Computed values

According to SevenNet-0 (machine-learned potential), Ba2Al2O5 (P4/mmm) has a V/N of 13.8 Å³ per atom.

According to r²SCAN, MgCd4SSe4 (R3m) has a V/N of 27.6 Å³ per atom.

According to PBEsol, PdNi3Ge2 (P3m1) has a V/N of 12.5 Å³ per atom.

According to LDA, C4H4TlI3N2 (P-1) (remark: doubtful) has a directional harmonic mean hole mass ⟨1/mh*⟩⁻¹ of 3.135 m0.